Computed values

Within r²SCAN, K1 Sb1 Te2 (space group C2/c, monoclinic) is found to have a ρ of 4.229 g/cm^3, a mean NN distance of 2.979 Å, a lattice parameter a of 9.486 Å, a lattice parameter b of 10.28 Å, a c-axis length of 7.816 Å and an interaxial angle β in the conventional cell of 121.0 deg.
Within HSE, MgZn2Te3 (space group Cmc21) is found to have a ρ of 4.867 g/cm^3, a mean NN distance of 2.686 Å, a lattice parameter a of 13.26 Å, a lattice parameter b of 7.654 Å, a c-axis length of 7.232 Å and a mean bond length between the Zn site and its 4 nearest neighbours of 2.667 Å.
Au3AgCu2 (space group P4/mmm) was studied in r²SCAN, where its ρ equals 14.78 g/cm^3, its mean NN distance equals 2.713 Å, its lattice parameter a equals 2.888 Å, its c-axis length equals 11.13 Å and its average Au-site bond length (first coordination sphere) equals 2.833 Å.
phosphorus trifluoride (space group Ama2, orthorhombic) (at 1 GPa) was studied in r2SCAN+D3(BJ), where its ρ equals 2.356 g/cm^3, its mean NN distance equals 1.581 Å, its shortest P–X distance (X in the first shell) equals 1.580 Å and its longest P bond length in the first coordination shell equals 1.584 Å.
In the lab, Cs2BaCl4 (I-43d) shows a density of 3.75 g/cm³ (Eu-doped). Within r²SCAN, Cs2BaCl4 (space group I4/mmm) is found to have a ρ of 2.908 g/cm^3, a mean NN distance of 3.085 Å, a lattice parameter a of 5.946 Å, a c-axis length of 17.61 Å and a mean bond length between the Ba site and its 6 nearest neighbours of 2.983 Å.
Al1 Co5 Ta2 (space group C222, orthorhombic) was studied in r²SCAN, where its ρ equals 11.24 g/cm^3, its mean NN distance equals 2.524 Å, its lattice parameter a equals 5.152 Å, its lattice parameter b equals 7.530 Å, its c-axis length equals 5.204 Å and its mean bond length at the Al site for 12-fold coordination equals 2.626 Å.
Al2 In2 S1 Se3 (space group Cm, monoclinic) was studied in HSE06+D3, where its ρ equals 4.293 g/cm^3, its mean NN distance equals 2.433 Å, its lattice parameter a equals 17.11 Å, its lattice parameter b equals 3.799 Å, its c-axis length equals 6.635 Å and its interaxial angle β in the conventional cell equals 97.55 deg.
Br1 Cl1 Na2 (space group P4/nmm, tetragonal) (superlattice with 4/4 periodicity) was studied in r²SCAN, where its ρ equals 2.790 g/cm^3, its mean NN distance equals 2.813 Å, its lattice parameter a equals 4.086 Å, its c-axis length equals 23.01 Å, its mean bond length at the Br site for 6-fold coordination equals 2.919 Å and its mean bond length at the Cl site for 6-fold coordination equals 2.850 Å.
Within GGA-PBEsol, Ag1 Bi1 Li1 Na1 (space group F-43m, cubic) is found to have a ρ of 6.878 g/cm^3, a mean NN distance of 3.007 Å, a lattice parameter a of 6.944 Å and a mean bond length between the Bi site and its 8 nearest neighbours of 3.007 Å.
Measurements on In2S3 (β, I41/amd) find a density of 4.61 g/cm³. In2S3 (space group C2/c) was studied in r²SCAN, where its ρ equals 4.678 g/cm^3, its mean NN distance equals 2.553 Å, its lattice parameter a equals 6.613 Å, its lattice parameter b equals 11.41 Å, its c-axis length equals 6.466 Å and its interaxial angle β in the conventional cell equals 108.6 deg.
CaZn3SeTeS2 (space group Pmm2) was studied in r²SCAN, where its ρ equals 4.186 g/cm^3, its mean NN distance equals 2.449 Å, its lattice parameter a equals 4.089 Å, its lattice parameter b equals 8.391 Å, its c-axis length equals 5.860 Å and its mean bond length between the Ca site and its 4 nearest neighbours equals 2.764 Å.
Measurements on PtSb2 (Pa-3) find a density of 10.964 g/cm³ (300 K). Within r²SCAN, platinum diantimonide (space group Fm-3m, cubic) is found to have a ρ of 10.14 g/cm^3, a mean NN distance of 2.857 Å, a lattice parameter a of 6.597 Å and a mean bond length between the Sb site and its 4 nearest neighbours of 2.857 Å.
Na1 S1 Te1 Y1 (space group R3m, rhombohedral) was studied in r²SCAN, where its ρ equals 4.046 g/cm^3, its mean NN distance equals 2.947 Å, its lattice parameter a equals 4.147 Å, its c-axis length equals 22.45 Å and its mean bond length between the Na site and its 7 nearest neighbours equals 3.222 Å.
Within r²SCAN, S1 Sc4 Se5 (space group Pm, monoclinic) is found to have a ρ of 4.147 g/cm^3, a mean NN distance of 2.613 Å, a lattice parameter a of 6.660 Å, a lattice parameter b of 3.847 Å, a c-axis length of 9.743 Å and an interaxial angle β in the conventional cell of 103.3 deg.
Cu2 Ge1 Si1 Zr1 (space group Cmcm, orthorhombic) was studied in r²SCAN, where its ρ equals 7.149 g/cm^3, its mean NN distance equals 2.447 Å, its lattice parameter a equals 5.360 Å, its lattice parameter b equals 10.35 Å, its c-axis length equals 5.345 Å and its mean bond length at the Si site for 5-fold coordination equals 2.332 Å.
Hf1 N4 W4 Zr3 (space group I4mm, tetragonal) was studied in r²SCAN, where its ρ equals 12.79 g/cm^3, its mean NN distance equals 2.218 Å, its lattice parameter a equals 4.552 Å, its c-axis length equals 15.59 Å and its average W-site bond length (first coordination sphere) equals 2.186 Å.